DFT results

## Co4F15 (P1)
r²SCAN+U results
energy of formation: -1.71 eV per atom

## Ca2Er6P7 (Fm-3m)
r2SCAN results
remark: 4f levels left out
calculated band gap: 0.00 eV

## SrMn3O4 (Pmmm)
r²SCAN+U results
energy of formation: -2.21 eV per atom

## CaReO3 (P-1)
r2SCAN results
largest atomic moment: 0.85 μB
magnetisation: 0.00 T
lead of parallel spins over the best other order: -99 meV per magnetic atom

## gamma-TiCu (P4/nmm)
r2SCAN results
net moment: 0.00 μB per atom

## SrBiO2Br (P4/mmm)
r²SCAN+rVV10 results
calculated band gap: 1.70 eV

## SrS2 (I4/mcm)
r²SCAN+rVV10 results
bulk modulus: 56 GPa

## V3O5 (Cc)
r²SCAN+U results
density: 4.69 g/cm³
energy above competing phases: -21 meV/atom
measured: V3O5 (P2/c): density 4.73 g/cm³